First-principles data

Calculations on trigonal ZrTe₂ in P3̄m1 (keeping the RhTe₂ lattice) with PBE+D3(BJ) yield an average nearest-neighbor distance ⟨dNN⟩ of 2.750 Å and a mean distance d_avg of the 6 nearest atoms from the Zr site of 2.750 Å.